Calculated properties

According to HSE06 with spin-orbit coupling, Be<sub>3</sub>AlAsTe<sub>3</sub> (space group P3m1) has a calculated VBM–CBM gap of 2.2 eV.
According to DFT (r2SCAN), Mn5Al8 (space group I-43m) has a calculated VBM–CBM gap of 0.0 eV.
At the DFT (r2SCAN) level, CrSnF7 (space group C2221) shows a calculated VBM–CBM gap of 3.2 eV.
At the G0W0 with spin-orbit coupling level, BaV<sub>8</sub>O<sub>21</sub> (space group P-1) shows a calculated VBM–CBM gap of 2.5 eV.